DFT results

Compound  Space group  Functional  Result
Nb5Sr5O17  Pnnm  r2SCAN  unscreened free-electron (Drude) plasma energy 1.41 eV; minimum unscreened plasma energy over polarizations 0.15 eV; position of the lowest plasmon resonance 1.17 eV; transparency bandwidth above the plasmon resonance 2.83 eV; solar absorptivity of the opaque material 80 %; light transmittance τv of a 10 nm layer 97 %
Sn3AgBa  I4mm  r2SCAN  5p-projected electron count per Ba site in the occupied bands 6.0; occupied Ba 5p band centre relative to EF -14.38 eV; 4d-projected electron count per Ag site in the occupied bands 9.8; occupied Ag 4d band centre relative to EF -5.43 eV; 5s-projected electron count per Sn site in the occupied bands 1.6; occupied Sn 5s band centre relative to EF -7.28 eV
Zr2BrCl3  P-6m2  r2SCAN+rVV10  conduction-band density-of-states effective mass 2.5 m0; effective density of states at the conduction band edge at room temperature 1e+20 cm^-3; energy of the next conduction band above the lowest one 0.00 eV; effective mass of a hole (m*h) 0.68 m0; hole density-of-states effective mass 1.3 m0; NV (300 K) 3.6e+19 cm^-3
Y2O2Se  I4/mmm  r2SCAN  zz component of the Y electric-field-gradient tensor in its principal axis system 6.98 ×10²¹ V/m²; asymmetry parameter η of the Y EFG tensor 0.00; zz component of the O electric-field-gradient tensor in its principal axis system 1.30 ×10²¹ V/m²; asymmetry parameter η of the O EFG tensor 0.00; magnitude of CQ(O) 0.803 MHz; highest-frequency O NQR line 0.241 MHz
Bi2AuSr  Cmcm  r2SCAN+rVV10  ρλ along the worst axis 87.0 ×10⁻¹⁶ Ω m²
Co3FeTi2  R-3m  r2SCAN  hyperbolic bandwidth 0.00 eV; absorptive part ε2 of the interband dielectric function averaged from 800 to 2500 nm 52
Na2Cd3P4O14  P-1  r2SCAN  C44 47.1 GPa; C55 30.2 GPa; C66 36.5 GPa; C14 10.4 GPa; C15 -4.8 GPa; C16 3.8 GPa
Sc2PdB6  Pbam  r2SCAN  zz component of the Pd electric-field-gradient tensor in its principal axis system 1.96 ×10²¹ V/m²; asymmetry parameter η of the Pd EFG tensor 0.39; magnitude of CQ(Pd) 31.4 MHz; highest-frequency Pd NQR line 9.14 MHz
BaAg4  Fmmm  r2SCAN  5p-projected electron count per Ba site in the occupied bands 6.0; occupied Ba 5p band centre relative to EF -14.05 eV; 4d-projected electron count per Ag site in the occupied bands 9.9; occupied Ag 4d band centre relative to EF -4.75 eV
IrNiWV  Pmmm  r2SCAN  ⟨V_Bader⟩(V) 9.2 Å^3; ⟨V_Bader⟩(W) 14.4 Å^3; ⟨V_Bader⟩(Ni) 11.4 Å^3; ⟨V_Bader⟩(Ir) 18.2 Å^3
Ta2RaO6  Pbam  r2SCAN shifted to the HSE06 gap  long-wavelength index of refraction 2.07; ion-clamped dielectric constant 4.29; RI at 589 nm 2.12; long-wavelength birefringence 0.102; birefringence Δn at 589 nm 0.121; Abbe number Vd 32
Ba4Re2O12B  Cm  r2SCAN  volume per atom 14.4 Å³ per atom